Computed values

| Formula | System | Functional | Remark | Result |
|---|---|---|---|---|
| one W atom on free-standing pristine hexagonal bilayer SiO2 | - | r2SCAN+rVV10 | this method missed its lab check; the top is a crossing of two electronic states | saddle-point energy for passing through, measured from the free-atom limit 1.01 eV |
| single F atom on pristine freestanding graphene | - | RPBE-D3(0) on r2SCAN+rVV10 geometries | r2SCAN+rVV10 missed the one such barrier measured; bonds of the sheet break open; partly strain, at r2SCAN+rVV10's lattice constant | E(TS) − E(sheet) − E(free atom) for passage through the sheet 7.59 eV; permeation transition-state energy relative to ½ F$_{2}$ 8.57 eV |
| isolated N atom on free-standing 1L h-BN with a hexagonal six-atom pore whose 6 rim atoms are each bonded to one H | - | HSE06-D3(BJ) on r2SCAN+rVV10 geometries | r2SCAN+rVV10 missed the one such barrier measured; changing places with one of the sheet's atoms may be far easier; partly strain, at r2SCAN+rVV10's lattice constant | E(TS) − E(sheet) − E(free atom) for passage through the sheet 0.73 eV; permeation transition-state energy relative to ½ N$_{2}$ 5.60 eV; energy relative to an adatom on the pristine sheet, at the transition state for passing through 0.93 eV |
| Pb adatom on free-standing DV-graphene with 4 rim C atoms exchanged for O | - | HSE06+rVV10 on r2SCAN+rVV10 geometries | the same calculation in r2SCAN+rVV10 missed its lab check; the highest hop lies on one face, not in the crossing | saddle-point energy for passing through, measured from the free-atom limit 1.35 eV; transition-state energy for passing through the sheet, relative to an adatom on the pristine sheet 1.81 eV |
| one F atom on suspended monolayer hexagonal BN with a 21.8° tilt boundary composed of pentagon and heptagon rings that has N–N bonds | faces of the relaxed defect differ, and one is labelled the upper face | r2SCAN+rVV10 | r2SCAN+rVV10 missed the one such barrier measured; bonds of the sheet break open | E(TS) − E(sheet) − E(free atom) for passage through the sheet 1.11 eV; permeation transition-state energy relative to ½ F$_{2}$ 1.95 eV; energy relative to an adatom on the pristine sheet, at the transition state for passing through 2.74 eV |
| one Br atom on free-standing graphene with a V$_{6}$ pore whose 6 edge carbons are each capped by one H | - | r2SCAN+rVV10 | not checked against measurements; roughly relaxed, and needn't be a minimum or a saddle | constrained energy at the widest channel's bottleneck relative to the free atom 2.17 eV |
| lone yttrium atom on a free-standing one-layer 1H-MoSe$_{2}$ membrane with a small pore of two neighbouring missing Se columns | - | rev-vdW-DF2 on r2SCAN+rVV10 geometries | the same calculation in r2SCAN+rVV10 missed its lab check; the highest hop lies on one face, not in the crossing | saddle-point energy for passing through, measured from the free-atom limit -5.15 eV; transition-state energy for passing through the sheet, relative to an adatom on the pristine sheet -3.11 eV |
| single Si atom on pristine freestanding graphene | - | HSE06-D3(BJ) on r2SCAN+rVV10 geometries | r2SCAN+rVV10 missed the one such barrier measured; bonds of the sheet break open; partly strain, at r2SCAN+rVV10's lattice constant | E(TS) − E(sheet) − E(free atom) for passage through the sheet 6.45 eV |